DFT results

## molybdenum (Im-3m), decohesion at a (100) layer of vanadium atoms substituting for molybdenum, V coverage 2.52 atoms nm⁻² or 1 per 4 primitive 1×1 cells, no net cell charge, cleavage through a 1.58 Å interlayer gap
DFT-r2SCAN results
remark: r2SCAN probably overstates the clean faces' magnetism
largest magnetic moment on any atom after rigid separation by 0.45 Å: 0.70 μ_B
largest magnetic moment on any atom after rigid separation by 0.59 Å: 1.08 μ_B
largest magnetic moment on any atom after rigid separation by 0.65 Å: 1.19 μ_B
largest magnetic moment on any atom after rigid separation by 0.9 Å: 1.50 μ_B
largest magnetic moment on any atom after rigid separation by 1.4 Å: 1.82 μ_B
largest magnetic moment on any atom after rigid separation by 2.2 Å: 1.96 μ_B